DFT results

Task: estimate the r2SCAN result for the point defect Ti_Lu in LuCuO₂ (space group P6₃/mmc) (1/8 substitution) (remark: doubtful: the run may have ended in a false, metastable or unconverged electronic or spin state).
Answer: maximum site-projected spin moment 0.787 μ_B

Q: What does HSE03 give for the neutral point defect Zn_Sb (4-fold site) in Ca₃Cu₂Zn₂Sb₄ (space group P3̄m1) (supercell size: 44 atoms)?
A: The mean density of states in a window of roughly ±0.4 eV centred on E_F is 0.149 states/eV per atom.

Task: estimate the MS0 result for BaTiO3 (space group C2221).
Answer: theoretical widest band gap in the vicinity of the Fermi level 2.601 eV and theoretical gap between the highest occupied and lowest unoccupied levels 2.601 eV
As measured, BaTiO3 (P4mm) has a band gap of 3.4 eV (bulk).

Q: What does r2SCAN give for the neutral point defect Co_Al (11-fold site) in NbCoAl₅ (space group P4/mmm) (supercell size: 28 atoms)?
A: The mean density of states in a window of roughly ±0.4 eV centred on E_F is 0.400 states/eV per atom.

Q: What does PBEsol give for Mg₄La₄BiSb₃O₂ (space group Amm2)?
A: The mean density of states in a window of roughly ±0.4 eV centred on E_F is 0.461 states/eV per atom and the mixing energy relative to Mg₂La₂Sb₂O and Mg₂La₂Bi₂O in the I4/mmm structure is 1.423 meV per atom.

Q: What does r2SCAN give for P substituting for C (next to 3 Hf and 3 Zr) in Hf4Zr3C2N5 (space group Cm) (1 in 6)?
A: The mean density of states in a window of roughly ±0.4 eV centred on E_F is 0.283 states/eV per atom.

Q: What does N12-SX give for a (100)-oriented In₃Al₂PAs₄ surface (space group Imm2) (6.2 Å thick film)?
A: The valence band maximum below the vacuum level is 5.3 eV.

Q: What does rev-vdW-DF2 give for a (111)-oriented Mg₆Ga₂N surface (space group Fm3̄m) (19.8 Å thick film)?
A: The vacuum work function is 3.9 eV.